Computed values

* HfZrO$_{4}$ (No. 7), $\mathrm{C_{O}}$–$\mathrm{F_{O}}$ pair, polar orthorhombic phase, Hf and Zr in alternate (001) planes, charge 0, spin 1/2, on the O site with 1 Hf and 2 Zr at a mean 2.11 Å and the O site with 2 Hf and 2 Zr at a mean 2.19 Å, about C1 symmetry, nucleus: F with 2 Zr at 2.20 to 2.28 Å, 1 Hf at 2.26 Å and 1 O at 2.44 Å, part of the defect, 2.82 Å from the atom with the most spin: r²SCAN on HSE06 geometries (remark: this charge is never the stable one; in a test radical the isotropic part was over 25% off the all-electron value) isotropic ¹⁹F hyperfine coupling constant -5.39 MHz, anisotropic ¹⁹F hyperfine constant b (A∥ = a + 2b) 2.70 MHz
* ferroelectric orthorhombic HfO$_{2}$, $\mathrm{F_{O}}$–$\mathrm{F_{O}}$ pair, charge -1, spin 1/2, on the O site with 3 Hf at a mean 2.10 Å and the O site with 4 Hf at a mean 2.18 Å, about C1 symmetry, nucleus: Hf with 6 O at 2.13 to 2.23 Å and 1 F at 2.30 Å, 3.31 Å from the atom with the most spin: DFT-HSE06 (remark: hardly checked against measurements for such a metal; this charge is never the stable one; the electron may be partly the host's own; the orbital term is left out, and may be large; the isotropic part lacks core polarization) hafnium-177 hyperfine interaction tensor eigenvalue closest to zero -24.4 MHz, intermediate-magnitude principal value of the ¹⁷⁷Hf hyperfine tensor -29.4 MHz, ¹⁷⁷Hf A-tensor eigenvalue of largest magnitude -33.4 MHz
* initially bare α-Al2O3(0001), after replacing 10.2 O per nm² by S, 1.37 nm² supercell: r²SCAN+rVV10 (remark: a rebuilt layer, which a real surface needn't reach; from a provisional projection) bond-averaged S-Al ICOHP for added S atoms with Al coordination number 3 -4.95 eV, average S–Al ICOBI of added S atoms coordinated to 3 Al 0.69
* Si-doped GaSb (F-43m, 2.7×10²⁰ cm⁻³, 1.56% of Ga sites substituted), periodic dopant array, charge state q = 0, cell fixed to the undoped r2SCAN+rVV10 lattice, no SOC: LAK on r²SCAN geometries (remark: not checked against measurements) carrier group velocity at the Fermi surface divided by that of the pristine host band, corrected for the array's zone folding 0.98, spectral weight retained by the unfolded band at E$_{F}$ 96 %, Si character of the band at the Fermi surface 4.8 %, pre-doping band weight on the replaced atom at E$_{F}$ 0.8 %
* bare GaP(110) slab, etch step *Ga + *PH2 + HF(g) → *Ga-F + PH3(g) (HF turning PH2 into PH3; once the site has reacted with 2 HF), cell area 1.25 nm²: r²SCAN+rVV10 (remark: not checked against measurements) reactant adsorption energy (negative if bound) -0.71 eV, energy of the separated products relative to the separated reactants 0.39 eV, net energy change from separated reactants to separated products at the best site located 0.19 eV, ΔE (separated reactants → adsorbed products) -0.73 eV
* amorphous oxide of In and Ga in the atomic ratio 1:2, Ga atom (bonded to 4 O; 3.85 Å from the defect) at an O vacancy (charge +2; the missing O was bonded to 3 In and 1 Ga; nearest metals Ga at 2.3 Å, In at 2.3 Å, In at 2.4 Å, In at 2.7 Å and Ga at 2.9 Å): HSE06 on r²SCAN geometries (remark: such values missed their lab check; a learned potential made the glass) NQCC C_Q for Ga-71 -27.5 MHz
* (101) surface of α-cristobalite SiO$_{2}$ with 4.9 Q³ silanols/nm², band of the antisymmetric Si-C stretch of CH3 bonded to Si (mixed with the skeletal bend at Si bonded to two C, Cl and O; rock of CH3 bonded to Si; one mode per cell) at the reacting site after the step O-H* + SiMe3Cl → O-SiMe2Cl* + CH4, 1.6 nm² surface cell: DFT-PBEsol (remark: not checked against measurements; the product may have lower forms; rough, from few k-points) IR intensity per cell summed over both in-plane directions 69 km/mol
* single Si adatom on the Rh(110) surface: transition-state theory on PBEsol (remark: the same calculation in r2SCAN+rVV10 missed its lab check on barriers) hopping rate per path in the second easiest direction at 25 °C 1.7e-13 s⁻¹, hopping rate per path in the second easiest direction at 100 °C 2.1e-08 s⁻¹, hopping rate per path in the second easiest direction at 250 °C 0.013 s⁻¹, hopping rate per path in the second easiest direction at 400 °C 22 s⁻¹